First-principles data

[DFT (PBEsol)] periclase (MgO), C at the O position (C_O), neutral charge state, spin magnetic moment 2 μB: radial distance R of the 6 nearest Mg atoms from C = 2.17 Å, C–Mg stretching force constant for the 6 nearest Mg neighbors = 4.2 eV/Å²